MoSi2 (space group P6222), C40 structure, in tension along [0001], other stresses relaxed | r²SCAN (remark: treated as a metal, though r2SCAN gives it a small gap; past the first instability in r2SCAN) | strain perpendicular to both the pulling direction and [2-1-10] at 30% axial extension: -3.6 % | strain perpendicular to both the pulling direction and [2-1-10] at 32.5% axial extension: -3.7 %
Si3W5 (space group I4/mcm, tetragonal), W5Si3 structure, under uniaxial tensile stress along [110] | r²SCAN (remark: past the first instability in r2SCAN) | strain perpendicular to both the pulling direction and [001] at 12.5% axial extension: -3.4 % | strain perpendicular to both the pulling direction and [001] at 15% axial extension: -4.0 % | strain perpendicular to both the pulling direction and [001] at 17.5% axial extension: -4.6 % | strain perpendicular to both the pulling direction and [001] at 20% axial extension: -5.3 %